Calculated properties

## protonolysis reaction HfI₄ + (CH₃)₃CNH₂ → Hf((CH₃)₃CNH)I3 + HI in the gas phase
transition-state theory with Eckart tunneling on r2SCAN-D4//ωB97X-D3(BJ) results
remark: the same calculation in ωB97M-V missed its lab check on rates
log10 of the rate constant in cm³ molecule⁻¹ s⁻¹ (100 °C, high-pressure limit): -22.1
log10 of the rate constant in cm³ molecule⁻¹ s⁻¹ (200 °C, high-pressure limit): -20.6
log10 of the rate constant in cm³ molecule⁻¹ s⁻¹ (300 °C, high-pressure limit): -19.6
log10 of the rate constant in cm³ molecule⁻¹ s⁻¹ (400 °C, high-pressure limit): -18.9

## gas-phase protolysis Sc(MeCp)3 + N2H4 → Sc(NH2NH)(MeCp)2 + MeCpH, MeCpH: 1-methylcyclopentadiene
transition-state theory with Eckart tunneling on r2SCAN-D4//ωB97X-D3(BJ) results
remark: the same calculation in ωB97M-V missed its lab check on rates
log10 of the rate constant in cm³ molecule⁻¹ s⁻¹ (100 °C, high-pressure limit): -15.0
log10 of the rate constant in cm³ molecule⁻¹ s⁻¹ (200 °C, high-pressure limit): -15.0
log10 of the rate constant in cm³ molecule⁻¹ s⁻¹ (300 °C, high-pressure limit): -14.9
log10 of the rate constant in cm³ molecule⁻¹ s⁻¹ (400 °C, high-pressure limit): -14.8

## gas-phase reaction of the precursor Rh(C₂H₄)(acac) with the co-reactant CH₄, giving RhH(C₂H₄)(acac)(CH₃) by oxidative addition, acac: acetylacetonate
transition-state theory with Eckart tunneling on PBE0-D3(BJ)//ωB97X-D3(BJ) results
remark: the same calculation in ωB97M-V missed its lab check on rates; overstated, as the saddle lies below the reactants; may be far slower at low pressure
log10 of the rate constant in cm³ molecule⁻¹ s⁻¹ (100 °C, high-pressure limit): -12.1
log10 of the rate constant in cm³ molecule⁻¹ s⁻¹ (200 °C, high-pressure limit): -12.3
log10 of the rate constant in cm³ molecule⁻¹ s⁻¹ (300 °C, high-pressure limit): -12.4
log10 of the rate constant in cm³ molecule⁻¹ s⁻¹ (400 °C, high-pressure limit): -12.4

## the gas-phase insertion Pt(CH3)3Cp + SiHCl → Pt(SiHClCH3)(CH3)2Cp
transition-state theory with Eckart tunneling on PW6B95-D3(BJ)//ωB97X-D3(BJ) results
remark: the same calculation in ωB97M-V missed its lab check on rates; may be far slower at low pressure; another path may be far faster
log10 of the rate constant in cm³ molecule⁻¹ s⁻¹ (100 °C, high-pressure limit): -17.0
log10 of the rate constant in cm³ molecule⁻¹ s⁻¹ (200 °C, high-pressure limit): -16.7
log10 of the rate constant in cm³ molecule⁻¹ s⁻¹ (300 °C, high-pressure limit): -16.6
log10 of the rate constant in cm³ molecule⁻¹ s⁻¹ (400 °C, high-pressure limit): -16.4

## gas-phase abstraction from Si(OCH₃)₄ by atomic oxygen to form Si(OCH₂)(OCH₃)₃ and OH
transition-state theory with Eckart tunneling on r2SCAN-D4//ωB97X-D3(BJ) results
log10 of the rate constant in cm³ molecule⁻¹ s⁻¹ (100 °C, high-pressure limit): -9.2
log10 of the rate constant in cm³ molecule⁻¹ s⁻¹ (200 °C, high-pressure limit): -9.2
log10 of the rate constant in cm³ molecule⁻¹ s⁻¹ (300 °C, high-pressure limit): -9.3
log10 of the rate constant in cm³ molecule⁻¹ s⁻¹ (400 °C, high-pressure limit): -9.4

## oxidative addition reaction IrCl₃ + CH₃CH₂I → Ir(C₂H₅)Cl₃I in the gas phase
transition-state theory with Eckart tunneling on CCSD(T)//ωB97X-D3(BJ) results
remark: the same calculation in ωB97M-V missed its lab check on rates; part of the path wasn't followed, so the barrier may be higher; needs a change of spin, so may be far slower; another path, which needs no crossing of spins, may set the rate; overstated, as the saddle lies below the reactants; may be far slower at low pressure; strong spin-orbit coupling is left out; backside and radical paths weren't searched; its basis overbinds saddles with such heavy atoms, so the barrier is probably too low
log10 of the rate constant in cm³ molecule⁻¹ s⁻¹ (100 °C, singlet path, high-pressure limit): -11.2
log10 of the rate constant in cm³ molecule⁻¹ s⁻¹ (200 °C, singlet path, high-pressure limit): -12.2
log10 of the rate constant in cm³ molecule⁻¹ s⁻¹ (300 °C, singlet path, high-pressure limit): -12.8
log10 of the rate constant in cm³ molecule⁻¹ s⁻¹ (400 °C, singlet path, high-pressure limit): -13.2

## gas-phase formation of RuO(OH)₃F and HF from RuO(OH)₂F₂ and H₂O by protonolysis
transition-state theory with Eckart tunneling on PW6B95-D3(BJ)//ωB97X-D3(BJ) results
remark: the same calculation in ωB97M-V missed its lab check on rates
log10 of the rate constant in cm³ molecule⁻¹ s⁻¹ (100 °C, high-pressure limit): -17.6
log10 of the rate constant in cm³ molecule⁻¹ s⁻¹ (200 °C, high-pressure limit): -16.8
log10 of the rate constant in cm³ molecule⁻¹ s⁻¹ (300 °C, high-pressure limit): -16.3
log10 of the rate constant in cm³ molecule⁻¹ s⁻¹ (400 °C, high-pressure limit): -15.9

## the gas-phase ligand exchange ScCl3 + Si(CH3)3(N(CH3)2) → Sc(N(CH3)2)Cl2 + SiCl(CH3)3
transition-state theory with Eckart tunneling on PW6B95-D3(BJ)//ωB97X-D3(BJ) results
remark: not checked against measurements; overstated, as the saddle lies below the reactants; the pair may be trapped as a complex
log10 of the rate constant in cm³ molecule⁻¹ s⁻¹ (100 °C, high-pressure limit): -17.2
log10 of the rate constant in cm³ molecule⁻¹ s⁻¹ (200 °C, high-pressure limit): -17.0
log10 of the rate constant in cm³ molecule⁻¹ s⁻¹ (300 °C, high-pressure limit): -16.9
log10 of the rate constant in cm³ molecule⁻¹ s⁻¹ (400 °C, high-pressure limit): -16.7